With r2SCAN, we obtain for Zr2Sn (Pnma) a volume per atom of 22.3 Å^3/atom.
With r2SCAN, we obtain for NaMg6Hf6VB28 (P6/m) a volume per atom of 9.8 Å^3/atom.
Calculations on Hf10Ga4Sn3 (P31m) (no spin) with r2SCAN yield a volume per atom of 20.4 Å^3/atom.
Calculations on Sr3ZnGaAsO4 (P4/nmm) with r2SCAN yield a volume per atom of 16.2 Å^3/atom.
With r²SCAN+rVV10, we obtain for In4SiTe3Se (Pa-3) a volume per atom of 30.0 Å^3/atom.
With r²SCAN+rVV10, we obtain for HfPd2Hg2 (P4/nmm) a volume per atom of 19.1 Å^3/atom.
Calculations on Ag2Ir2O7 (Fd-3m) with r2SCAN yield a volume per atom of 11.6 Å^3/atom.
Calculations on BiZn3O3F5 (Pmn21) with r²SCAN+rVV10 yield a volume per atom of 11.9 Å^3/atom.